We ran DFT-HSE06 on a Co-on-Hf substitution in monoclinic hafnium oxide (P2₁/c) (M_tot = 4 μ_B at q = +1, M_tot = 5 μ_B at q = 0, metastable state at q = +1) (remark: the same atoms are lower as another defect; may be a broken-symmetry spin state; from an extrapolated curve; such values missed their lab check) and found that its relaxation energy (charge +1, from the geometry of charge 0) is 0.93 eV and its Huang Rhys factor (charge +1, from the geometry of charge 0) is 30.
We ran HISS on interstitial Rh in beta-Si3N4 (P63/m) (net spin 1 μB at charge +2 and 2 μB at charge +1) (remark: a lower electronic state was found; such values missed their lab check) and found that its relaxation energy (charge +2, from the geometry of charge +1) is 0.98 eV, its Huang Rhys factor (charge +2, from the geometry of charge +1) is 16, its effective phonon energy (charge +2, along the +2/+1 configuration coordinate) is 54 meV, its relaxation energy (charge +1, from the geometry of charge +2) is 1.07 eV, its Huang Rhys factor (charge +1, from the geometry of charge +2) is 18 and its effective phonon energy (charge +1, along the +2/+1 configuration coordinate) is 51 meV.